loss of one H atom from adsorbed CH2C(O)CHC(CH)O to the Ru(0001) surface, leaving CH2C(O)CHC(C)O* and H* by RPBE//rev-vdW-DF2 (remark: not checked against measurements) -> reaction energy (each species adsorbed separately) -0.20 eV
reaction step from MoO2I2* and BH2* to MoO2I* and BH2I* on the Mo(321) facet by optB88-vdW//rev-vdW-DF2 (remark: this method puts whole depositions too far uphill) -> reaction energy (each species adsorbed separately) 1.14 eV